At the DFT (LDA) level, Mg2AlTaO6 in No. 225 shows a mean electronic relative permittivity of 4.466, a long-wavelength refractive index (mean over directions) of 2.113 and a birefringence (extraordinary less ordinary index) of 0.000. According to DFT-PBEsol, Au2CuVTe4 in P-42m (remark: doubtful) has a mean electronic relative permittivity of 13.22 and a long-wavelength refractive index (mean over directions) of 3.636.